We ran r2SCAN+rVV10 on an N atom (bonded to 2 C and Si, and to W of the surface) of intact adsorbed SiMe3(NMe2) on adsorbate-free W(110) (θ = 0.88 nm⁻²) and found that its N-C bond distance is 1.48 angstrom, its N-Si bond distance is 1.83 angstrom, its N(adsorbate)-W(surface) bond distance is 2.41 angstrom and its vertical offset Δz from the highest non-H atom of the pre-adsorption surface is 2.5 angstrom. We ran DD-r2SCAN on a Li-on-Zn substitution in Ga1 In1 O4 Zn1 [P2/m] (cation-ordered cell, M = 2 μB at charge +1, M = 1 μB at charge 0) (remark: from an extrapolated curve; such barriers missed their lab check, and real ones can be far lower) and found that its classical thermal barrier for electron capture from the 1D configuration-coordinate model, starting charge state +1 is 0.65 eV, its activation barrier for capture of an electron at charge +1, Marcus model is 0.89 eV, its classical hole trapping barrier from configuration-coordinate potential energy curves, defect charge 0 before capture is 0.01 eV and its Marcus barrier height for hole trapping at the defect with charge 0 is 0.02 eV. We ran HSE06-D3(BJ)//r2SCAN+rVV10 with a ωB97M-V cluster correction on the etch step (*Si)GeHCl2 + HF(g) + H2O(g) → *SiH + GeHCl2F(g) + H2O(g) (HF breaking the last Ge-Si back bond, with H2O as the proton's relay) on Si(111), with one H on each top Si atom (1.15 nm² cell) (remark: not checked against measurements) and found that its coadsorption energy E$_{coads}$ of both reactant molecules (negative = bound) is -0.76 eV, its overall reaction energy (isolated reactants to isolated products) is 0.15 eV, its ΔE$_{rxn}$ from isolated reactants to adsorbed products (before desorption) is -0.40 eV and its E$_{des}$ (both gaseous products together) is 0.55 eV. We ran r2SCAN+rVV10 on the reaction HCl(g) → Cl(surface) + 1/2 H2(g) on Cu(110) surface carrying 5.6 adsorbed chlorine atoms per nm², with no termination before adsorption (periodic surface cell, 0.72 nm² in area) (remark: this method missed its lab check) and found that its mean energy of reaction for building up this coverage from zero is -1.61 eV.